{"compound": "methylated a-SiO2 representing SiOCH, with surface densities of 2.8 nm⁻² for Si-CH3 and 1.4 nm⁻² for OH", "system": "Co(CO)3(NO) adsorbed, A = 1.45 nm², P = 10 Pa", "method": "transition-state theory on r2SCAN+rVV10", "remark": "not checked against measurements; one patch of a glass that a learned potential made; the slab may have a lower form", "log10 of the equilibrium fractional coverage by the intact molecule, ignoring reactions (250 °C)": -8.8}
{"compound": "amorphous Si3N4 with 4.3 NH2 and 4.3 NH per nm²", "system": "HfCl4 adsorbed on a full inhibitor layer of dichlorodimethylsilane (bound by SiMe2Cl2 + H* → SiC2H6Cl* + HCl; 2.6 per nm²), less one molecule per cell,, 1.16 nm² cell, gas at 10 Pa", "method": "transition-state theory on ωB97M-V//r2SCAN+rVV10", "remark": "not checked against measurements; one patch of a glass that a learned potential made; the slab has a lower form; with estimated vibrations", "log10 of the equilibrium fractional coverage by the intact molecule, ignoring reactions (250 °C)": 0.0}